Simulation summary

We ran rVV10 on a nanosheet of Bi4GeSnTe8 [P-1, #2] (2 layers) and found that its ionization potential is 5.11 eV.
We ran PBE+D3(BJ) on a neutral Mg vacancy (site 2 of 2) in magnesium cadmium fluoride (Mg3CdF8) [P2/m, #10] (24-atom cell, from the pure elements) and found that its formation energy is 12.83 eV.
We ran r²SCAN on magnesium zinc cadmium oxide (MgZnCd4O6) [P3m1, #156] (remark: doubtful: it includes the strain energy of another functional's geometry) and found that its formation energy is -1.48 eV per atom.
When a Cd-for-Ga substitution (site 2 of 4) in indium gallium aluminum antimonide (InGa4AlSb6) [P3m1, #156] (1 in 12) is calculated with PBE (remark: doubtful), the net spin moment of the cell is 0.224 μB and the largest spin moment on one atom is 0.008 μB.